1. CO2 on the Al-terminated (10-11) surface of Ni2Al3: rev-vdW-DF2 (remark: this method missed its lab check on binding energies) harmonic free energy of adsorption at 10 Pa (200 °C) -0.68 eV, harmonic free energy of adsorption at 10 Pa (300 °C) -0.43 eV, harmonic free energy of adsorption at 10 Pa (400 °C) -0.18 eV
2. CH3NHCH2CH2N(CH3)CH3 on the Al-terminated (100) surface of NiAl: optB88-vdW//rev-vdW-DF2 (remark: the same calculation in rev-vdW-DF2 missed its lab check on binding energies) harmonic free energy of adsorption at 10 Pa (200 °C) -0.56 eV, harmonic free energy of adsorption at 10 Pa (300 °C) -0.24 eV, harmonic free energy of adsorption at 10 Pa (400 °C) 0.08 eV